Simulation summary

DFT-HSE06 predicts that a pair made of the N vacancy and Si on the B site (V_{N}–Si_{B}) in zinc-blende boron nitride (spin-1/2 center with charge -1 and roughly C1 symmetry) has a sum of B atomic spin populations of 0.60 electrons, a sum of N atomic spin populations of 0.21 electrons and a sum of Si atomic spin populations of 0.19 electrons.